First-principles data

r2SCAN+D3(BJ) gives monoclinic ScBi2SbSe6 [Cm] a heat of formation of -0.77 eV atom⁻¹.